First-principles data

crystal  symmetry  system  functional  specific surface energy [J/m^2]
L12 PuPd3  Pm-3m  (111) surface, 4.7 Å film  MACE-MPA-0 (machine-learned potential)  1.12
lanthanum iridium germanide LaIrGe2  Cmcm  (001) surface plane, t_film = 8.7 Å  DFT (r2SCAN)  1.13